When the reaction O-H* + Hf(NMe2)4 → O-Hf(NMe2)3* + HNMe2 (Hf(NMe2)4 = tetrakis(dimethylamido)hafnium) at a full inhibitor layer of aniline (bound by aniline + OH* → C6H6N* + H2O; 4.2 per nm²), less one molecule per cell, on amorphous HfO<sub>2</sub> surface with an OH density of 6.7 nm⁻² (slab cell with a surface area of 1.19 nm²) is calculated with rev-vdW-DF2//r2SCAN+rVV10 (remark: not checked against measurements; a surface atom is drawn up, over an unknown barrier; an unconfirmed saddle; one patch of a glass that a learned potential made), the transition-state energy (relative to the separated reactants) is 0.43 eV, the activation barrier (from the adsorbed state) is 1.17 eV and the shift of the transition-state energy by the inhibitor (inhibited less uninhibited surface, each at its best site) is 2.10 eV. We ran optB88-vdW//r2SCAN+rVV10 on the reaction Ti(NMe2)4 → C8H23N4Ti* + H* (by C-H scission; Ti(NMe2)4 = tetrakis(dimethylamido)titanium) at a full inhibitor layer of acetic acid (bound by AcOH → C2H3O2* + ½ H2; 7.6 per nm²), less one molecule per cell, on bare Ru(0001) surface (slab cell with a surface area of 1.57 nm²) (remark: not checked against measurements) and found that its transition-state energy (relative to the separated reactants) is 0.63 eV, its activation barrier (from the adsorbed state) is 1.39 eV and its shift of the transition-state energy by the inhibitor (inhibited less uninhibited surface, each at its best site) is 3.17 eV. We ran r2SCAN+rVV10 on the reaction Mo(CO)6 → Mo(CO)5* + CO at a full inhibitor layer of butyltrihydroxysilane (bound by Si(nBu)(OH)3 + NH2* → SiC4H11O3* + NH3; 3.4 per nm²), less one molecule per cell, on amorphous Si<sub>3</sub>N<sub>4</sub> surface with 4.3 NH<sub>2</sub> nm⁻² and 4.3 NH nm⁻² (slab cell with a surface area of 1.16 nm²) (remark: not checked against measurements; from a constrained structure, not a true saddle; its edge-sharing tetrahedra may be unusually reactive; one patch of a glass that a learned potential made; the reference layer relaxed to a lower form; the slab has a lower form) and found that its transition-state energy (relative to the separated reactants) is 0.76 eV, its activation barrier (from the adsorbed state) is 1.58 eV and its shift of the transition-state energy by the inhibitor (inhibited less uninhibited surface, each at its best site) is 0.22 eV. When the reaction O-H* + Al(iBu)3 → O-Al(iBu)2* + isobutane (Al(iBu)3 = triisobutylaluminium) on methylated a-SiO<sub>2</sub> representing SiOCH, with surface densities of 2.8 nm⁻² for Si-CH<sub>3</sub> and 1.4 nm⁻² for OH (slab cell with a surface area of 1.45 nm²) is calculated with ωB97M-V//r2SCAN+rVV10 (remark: r2SCAN+rVV10 missed its lab check on barriers; one patch of a glass that a learned potential made; the slab may have a lower form), the transition-state energy (relative to the separated reactants) is -0.95 eV. When the reaction [C6H6N]* + RuCp2 → C5H5* + [C6H6N]Ru(C5H5) (RuCp2 = bis(cyclopentadienyl)ruthenium) at a full inhibitor layer of aniline (bound by aniline → C6H6N* + ½ H2; 5.4 per nm²) on bare Cu(111) surface (slab cell with a surface area of 1.48 nm²) is calculated with rev-vdW-DF2//r2SCAN+rVV10 (remark: not checked against measurements; a higher saddle may lie on the way; a surface atom is drawn up, over an unknown barrier; an inhibitor lifts off the surface, over an unknown barrier; from a constrained structure, not a true saddle; includes a rearrangement of the surface; the products lie above the transition state; the top may be a constrained point on the way into the layer), the transition-state energy (relative to the separated reactants) is 3.00 eV. We ran optB88-vdW//r2SCAN+rVV10 on the reaction Hf(NMe2)4 → C8H23HfN4* + H* (by C-H scission; Hf(NMe2)4 = tetrakis(dimethylamido)hafnium) at a full inhibitor layer of butylphosphonic acid (bound by BuPO3H2 → PC4H10O3* + ½ H2; 5.9 per nm²), less one molecule per cell, on bare Mo(110) (1.54 nm² cell) (remark: not checked against measurements; a structure isn't fully relaxed; from a constrained structure, not a true saddle; the inhibitors move aside, over an unknown barrier; the reference layer relaxed to a lower form) and found that its transition-state energy (relative to the separated reactants) is 6.67 eV, its activation barrier (from the adsorbed state) is 7.49 eV and its shift of the transition-state energy by the inhibitor (inhibited less uninhibited surface, each at its best site) is 9.44 eV. When the reaction RuCp2 → C10H9Ru* + H* (by C-H scission, with the H going to the surface's N; RuCp2 = bis(cyclopentadienyl)ruthenium) at a full inhibitor layer of butylphosphonic acid (bound by BuPO3H2 → PC4H10O3* + ½ H2; 5.6 per nm²), less one molecule per cell, on pristine (100) surface of TiN (slab cell with a surface area of 1.78 nm²) is calculated with rev-vdW-DF2//r2SCAN+rVV10 (remark: not checked against measurements; a structure isn't fully relaxed; from a constrained structure, not a true saddle), the transition-state energy (relative to the separated reactants) is 4.72 eV, the activation barrier (from the adsorbed state) is 5.26 eV and the shift of the transition-state energy by the inhibitor (inhibited less uninhibited surface, each at its best site) is 4.30 eV. We ran r2SCAN on r2SCAN+rVV10 geometries on the reaction Si-H + CH3OH → Si-OCH3 + H2 of one molecule with one Si-H bond in hydrogenated amorphous silicon nitride (SiN:H) with 20% H (modelled as Si44N62H26) (mean over 3 typical bonds) (remark: barely checked against measurements; the glass is a bond-switching model; probably about 0.2 eV too low, to judge by coupled cluster on molecules) and found that its transition-state energy (relative to the free gas and the empty glass) is 2.39 eV and its activation barrier (from the molecule's lowest state beside the bond) is 2.13 eV.